DFT results

Crystal  Symmetry  System  Theory  Remark  Result
MgV3O4F4  Pm  neutral oxygen vacancy (site 1 of 4), 24-site supercell  DFT-PBEsol  -  M_tot per cell 10 μ_B; largest local magnetic moment (spin contribution) 1.635 μ_B
(1 1 0) Nb2Mo3 surface  P4/mmm  d_slab = 9.0 Å  DFT-PBEsol  -  work function 4.51 eV
BaY2S3  P-3m1  Sc substituting for Y, 1 in 8  DFT-PBEsol  -  substitution energy 0.54 eV
infinite-layer SrCuO2  P4/mmm  Re substituting for Sr, 1 in 8  DFT-PBEsol  doubtful: differences from other cells or methods may come from unequal k-meshes, smearings or other settings  largest local magnetic moment (spin contribution) 1.126 μ_B
In6TeS2Se3  -  chlorine-for-selenium substitution (site 1 of 3) in a sheet, 11.1% Cl doping  DFT-r2SCAN  -  thickness between the outermost atoms 5.637 Å; average distance from the impurity site to the 3 nearest atoms 2.719 Å; relative change in area per atom 0.905 %
Ta5Ru6Pt  Immm  -  DFT-r2SCAN  -  lattice parameter a 4.285 Å; b lattice parameter 6.814 Å; c-axis lattice parameter 12.77 Å; calculated density 15.20 g/cm3; mean nearest-neighbour distance 2.659 Å; minimum distance between any two atoms 2.610 Å
SrMnTeO6  P312  neutral hydrogen interstitial, 27-site supercell  DFT-HSE06  -  calculated energy gap between occupied and unoccupied states 1.355 eV; M_tot per cell 8 μ_B; largest local magnetic moment (spin contribution) 2.740 μ_B
(0 1 0) Mn2PAs surface  Pmn2_1  d_slab = 10.6 Å  DFT-HSE06  -  calculated energy band gap 0.00 eV
Mg3Pt2PdGa3  P31m  neutral platinum vacancy, 27-site supercell  OFR2  -  density of electronic states g(E) within roughly 0.4 eV on either side of the Fermi level 0.338 states/eV per atom
InSb5Se4Te5  Cm  sheet, 1 layer  HSE06+D3  -  calculated energy band gap 0.99 eV
CoTeBr  Cm  -  DD-PBE0  -  calculated max. energy gap near EF 1.285 eV; calculated energy gap between occupied and unoccupied states 1.285 eV
Cs4Ac3YTe8  C2/m  -  DFT-r2SCAN  -  calculated density 5.366 g/cm3; mean nearest-neighbour distance 3.416 Å; lattice parameter a 36.81 Å; b lattice parameter 4.810 Å; c-axis lattice parameter 8.335 Å; β angle of the conventional unit cell 103.1 degrees
(11-20) MnSb2O6 surface  P-31m  d_slab = 7.8 Å  HSE12s  -  largest local magnetic moment (spin contribution) 4.485 μ_B
MnCo2Ge  Fm-3m  cadmium-for-manganese substitution, 25% Cd doping  mBEEF  -  density of electronic states g(E) within roughly 0.4 eV on either side of the Fermi level 0.492 states/eV per atom; spin polarization near the Fermi level 18.02 %; M_tot per cell 15.92 μ_B; largest local magnetic moment (spin contribution) 3.241 μ_B
HfCoPtIn  R3m  neutral cobalt vacancy, 32-site supercell  PBEsol+DMFT  -  largest lasting magnetic moment of any d shell in the paramagnetic regime 1.318 μ_B; largest unscreened (instantaneous) d-shell local moment 1.701 μ_B
TiTa3Nb2C3  P3m1  Mo substituting for Ta (site 1 of 3), 1 in 12  r2SCAN+D3(BJ)-ATM  -  substitution energy 0.72 eV
CoGaSn  F-43m  -  DFT-PBEsol  -  density of electronic states g(E) within roughly 0.4 eV on either side of the Fermi level 0.698 states/eV per atom
Zr2In  P6_3/mmc  -  DFT (LDA)  doubtful: it includes the strain energy of another functional's geometry  formation energy per atom -0.31 eV per atom
(1 0 0) BaRhIrSn2 surface  P4/nmm  d_slab = 4.6 Å  DFT-PBEsol  -  density of electronic states g(E) within roughly 0.2 eV on either side of the Fermi level 0.597 states/eV per atom
Ta4Mn5NbNi2  C2/m  -  DFT-PBEsol  -  compression modulus 255 GPa
La2AuP2O  C2/m  (110) surface, 8.0 Å film  DFT-HSE06  -  calculated smallest valence-to-conduction band gap at the same k-point 1.001 eV
(0 1 0) SrAu2SiSe4 surface  I222  d_slab = 19.3 Å  DFT-HSE06  -  EA 3.77 eV
SrNbNO2  I4cm  -  DFT-PBEsol  -  stiffness matrix element C44 93.59 GPa; VRH Poisson's ratio 0.225; polycrystalline longitudinal sound velocity 6.623 km s⁻¹; isotropic aggregate VS 3.945 km s⁻¹; Debye temperature (elastic) 551.6 K
Mg2VI6  P-31m  2D sheet, 1L  rVV10  -  ionisation energy 4.99 eV